Computed values

An In atom (bonded to 5 O; 3.30 Å from the defect) at an O vacancy holding two H (charge +2; as one H on metal and a hydroxyl; the missing O was bonded to 1 In and 2 Zn; nearest metals Zn at 1.7 Å, In at 2.1 Å, Zn at 2.5 Å, In at 3.4 Å and In at 3.5 Å) in amorphous indium zinc oxide with an atomic In:Zn ratio of 2:1 was studied in DFT-r2SCAN (remark: not checked against measurements; a learned potential made the glass; without the cell's charged background, about 0.2 eV higher per unit of positive charge; with the core hole its sign may differ), where its initial-state In 1s core-level binding energy shift relative to the In average in the defect-free film equals 0.24 eV and its In 1s binding energy shift in the initial-state approximation, relative to the same atom without the defect equals -0.12 eV.
Within LAK on r2SCAN geometries, an In atom (with a share of the trapped electrons; neighbours O at 2.13, 2.19, 2.30, 2.35 and 2.58 Å; nearest metal In at 3.20 Å; 2.01 Å from the defect) at an O vacancy (charge 0; the missing O was bonded to 4 In; nearest metals In at 1.8 Å, In at 2.0 Å, In at 2.4 Å, In at 2.7 Å and In at 3.9 Å) in a-InGaZnO (In:Ga:Zn = 10:1:1) (remark: such values missed their lab check, which had only other elements; a learned potential made the glass) is found to have a ¹¹⁵In quadrupolar coupling constant C_Q of 143 MHz and an EFG asymmetry parameter η of 0.34.